DFT results

1. amorphous InGaZnO4 (cooled at 270 K/ps), O atom (bonded to 1 Ga and 2 Zn; 3.03 Å from the defect) at an O vacancy (charge 0; the missing O was bonded to 1 In, 1 Ga and 2 Zn; nearest metals Zn at 1.8 Å, Ga at 1.9 Å, In at 2.0 Å, Zn at 2.5 Å and Zn at 3.7 Å): LAK on r2SCAN geometries (remark: such values missed their lab check; a learned potential made the glass) ¹⁷O quadrupole coupling constant (C_Q) -5.14 MHz